Simulation summary

According to rev-vdW-DF2, the reaction cyclo[CH(O)CHCHCHCH]* → (Cp)* + O* on Rh(111) precovered with 9.9 O per nm² (1.01 nm² cell) (remark: this method missed its lab check on clean surfaces' barriers; the layer rearranges into a higher form than its reference, and a lower one may exist; the search may have missed a lower arrangement of the layer) has an E_a,rev (from separately adsorbed products) of 1.67 eV. According to r2SCAN+rVV10, the etch step ClF(g) → Cl (on the site's own Si) + F (on a further Si and a further Si), with the surface's Si-Si parted (the first reaction of ClF near the Si-Si dimer bond of (*Si)2(*SiF)SiF) on F/Si(100)-(2×1) with F-Si-Si-F dimers (1.18 nm² cell) has a change in outward dipole moment per cell from the initial surface to the transition state of -0.02 e Å, a TS Hirshfeld charge (reacting F atom) of -0.08 e, a TS Hirshfeld charge (reacting Cl atom) of 0.04 e and a change in the slab's outward dipole per simulation cell from the unreacted surface to the products before desorption of -0.07 e Å. According to PBEsol ΔSCF on r2SCAN+rVV10 geometries, an O atom (in C3H7AlO; bonded to C and Al) of the adsorbed product of the step O-H* + O-AlMe(OiPr)* → (O)2Al(OiPr)* + CH4 (earlier: AlMe2(OiPr) monomer binds at O-H and loses Me as CH4) on hydroxylated α-Al2O3(0001), with 15.3 bridging OH per nm² (coverage 0.73 per nm²) (remark: its lab check passed, but had no case like this; the product may have lower forms) has an O 1s core-level shift with respect to the substrate line of 0.56 eV. At the ωB97X-D3(BJ) level, the product complex of the gas-phase protonolysis Al(N(CH3)2)3 + HBr → Al(N(CH3)2)2Br + HN(CH3)2 (singlet) shows an entropy with respect to the infinitely separated reactants (298 K, 1 bar) of -135.9 J/(mol K) and a total Hirshfeld charge of the reactant 1 fragment of 0.12 e. At the RPBE//r2SCAN+rVV10 level, the reaction O-H* + SiH3(NiPr2) → O-SiH3* + HNiPr2 (first ligand exchange) on hydroxylated m-ZrO2(001) slab carrying 7.5 bridging OH groups per square nanometre (1.07 nm² cell) (remark: not checked against measurements) shows a net energy change from isolated reactants to isolated products at the most favorable site examined of -0.64 eV. At the r2SCAN+rVV10 level, antipolar orthorhombic (Pbca) HfO2 with La on 6.25% of the cation sites and Nb on 6.25% of the cation sites (clamped to the polar phase's (001) plane at -2% biaxial strain, in its own lowest orientation, one quasi-random Hf28La2Nb2O64 cell) shows an effective CN of O of 3.3 and a mean bond distance of O to its bonded neighbours of 2.132 Å. At the r2SCAN on HSE06 geometries level, N on O's site next to N on O's site in HfO2 (Pca21) (charge +3, spin 1/2, on the O site with 3 Hf at a mean 2.10 Å and the O site with 4 Hf at a mean 2.18 Å, about C1 symmetry, nucleus: O with 3 Hf at 1.96 to 2.12 Å, 3.06 Å from the atom with the most spin) (remark: the electron may be partly the host's own; in a test radical the isotropic part was over 25% off the all-electron value) shows a ¹⁷O isotropic hyperfine coupling constant of -3.73 MHz and a ¹⁷O dipolar hyperfine coupling T (A∥ = a_iso + 2T) of -4.22 MHz. According to LAK on r2SCAN geometries, an O atom (bonded to 3 In and 1 Zn; 3.80 Å from the defect) at an O vacancy (charge 0; the missing O was bonded to 2 In and 2 Zn; nearest metals In at 1.6 Å, Zn at 1.8 Å, In at 2.3 Å, Zn at 2.5 Å and Zn at 3.4 Å) in amorphous In-Ga-Zn oxide (In:Ga:Zn = 2:1:3) (remark: such values missed their lab check; a learned potential made the glass) has a nuclear quadrupole coupling constant C_Q of ¹⁷O of 2.10 MHz. At the binary-encounter-Bethe (BEB) theory on G0W0 levels//ωB97X-D3(BJ) level, gaseous Co(OAc)3 (name: tris(acetato)cobalt) (remark: not checked against measurements) shows an electron-impact ionisation rate coefficient for Maxwellian electrons at kT = 2 eV of 3.3e-16 m³/s, an electron-impact ionisation rate coefficient for Maxwellian electrons at kT = 3 eV of 3.3e-15 m³/s, an electron-impact ionisation rate coefficient for Maxwellian electrons at kT = 5 eV of 2.5e-14 m³/s and an electron-impact ionisation rate coefficient for Maxwellian electrons at kT = 10 eV of 1.5e-13 m³/s. At the r2SCAN+rVV10 level, the band of the scissor of NH2 bonded to Hf and Si (mixed with the scissor of NH2 bonded to Hf; 3 modes per cell) at the reacting site after the step N-HfCl2(NH2)* + NH3 → N-HfCl(NH2)2* + HCl (earlier: HfCl4 binds at N-H and loses Cl as HCl, then NH3 replaces the grafted group's Cl with NH2, releasing HCl) on (0001) face of beta-Si3N4 carrying 6.0 NH2 sites and 6.0 NH sites per nm² (1.5 nm² cell) (remark: not checked against measurements; the product may have lower forms) shows an I_IR per cell (E ⊥ surface) of 17 km/mol. According to DFT-HSE06, O_i in a-In-Ga-Zn-O (In:Ga:Zn = 5:1:6) (at a site where it rests at charge 0 as a peroxide ion, with O bonded to Zn at 1.97 Å, Zn at 1.99 Å, and O bonded to In at 2.15 Å, In at 2.24 Å) (remark: a learned potential made the glass; not checked against measurements, and a related check on crystals missed; the RPA puts such levels lower in energy; one site in one model; includes a lasting rearrangement of the glass) has an E_CBM - E(0/-2) of 0.61 eV. At the harmonic transition-state theory on rev-vdW-DF2 level, the reaction Ru(C2H5)Cp(CO)2* + O* → Ru(C2H4)Cp(CO)2* + OH* on Ru(10-11) (remark: this method missed its lab check on barriers; a ligand is bound by another atom than usual; an adsorbate's ring lies on the surface, and has nearly left its metal; the barrier may be far too high, as the path may not begin at the reactant's lowest pose; only an estimate, as no saddle converged; further bonds break past the saddle) shows a log10 of the reverse rate constant in s⁻¹ at 300 °C, per site at unit coverages of -7.0. According to r2SCAN+rVV10//rev-vdW-DF2, adsorbed CH3O on Ir(111) with preadsorbed O at 9.7 atoms/nm² (1.03 nm² cell) (remark: the same calculation in rev-vdW-DF2 missed its lab check on clean surfaces; the layer rearranges into a higher form than its reference, and a lower one may exist; the search may have missed a lower arrangement of the layer) has a formation energy referenced to gas-phase CH4, H2O and H2 of 1.62 eV and a change in adsorption energy relative to the clean surface (positive = weaker binding) of 0.53 eV. At the DFT-PBEsol level, the band of the Si-O stretch of O bonded to Hf and Si (mixed with the Hf-O stretch of O bonded to Hf and Si; O-C stretch of CH3 bonded to O; one mode per cell) at the reacting site before the step O-Hf(OMe)3* + H2O → O-Hf(OH)(OMe)2* + MeOH (earlier: Hf(OMe)4 monomer binds at O-H and loses OMe as MeOH) on α-cristobalite SiO2(101) surface with 4.9 single silanol groups per nm² (1.6 nm² cell) (remark: not checked against measurements; rough, from few k-points) shows an absolute IR intensity A per cell (E ∥ surface, both directions summed) of 190 km/mol. According to PBE0-D3(BJ)//ωB97X-D3(BJ), the gas-phase dissociation MnCp(CO)2(N2) → MnCp(CO)(N2) + CO (remark: not checked against measurements; the double hybrid and the other functionals disagree; a ground state's spin is unsure) has a BDE at 0 K of 1.74 eV. According to DFT-PBEsol, Pca2₁ HfO2 with 6.25% Nd on cation sites, compensated by vacancies on 1.56% of O sites ((001) film at 0% biaxial strain, one quasi-random Hf30Nd2O63 cell) (remark: not checked against measurements) has an a of 5.254 Å, a unit-cell edge b of 5.041 Å and a c lattice parameter of 5.081 Å.